Simulation summary

| compound | space group | case | theory | workfunction [eV] |
|---|---|---|---|---|
| intermetallic IrPt(001) surface | I4_1/amd | 3.9 Å thin film | r2SCAN+SOC | 5.76 |
| TaPd | P4/mmm | (110) surface, 7.9 Å film | DFT-r2SCAN | 4.34 |
| Y5HfP6 (yttrium hafnium phosphide) | C2/m | (010) slab, 5.9 Å thin film | DFT-r2SCAN | 3.25 |
| XA-type Fe2CoSi(110) surface | - | 5.9 Å thin film | DFT-PBEsol | 4.91 |
| ZrCuGeAs(100) surface | P4/nmm | 5.5 Å thin film | DFT (LDA) | 4.75 |
| Ag3O4 (silver oxide) | - | (010) thin film, slab thickness of about 9 Å | BLYP | 5.96 |
| YTe2 | - | (100) film, about 11 Å thick, with Se for the outermost Te | DFT-HSE06 | 6.00 |
| intermetallic LaTa2Fe3(110) surface | P4/mmm | 4.3 Å thin film | optPBE-vdW | 3.58 |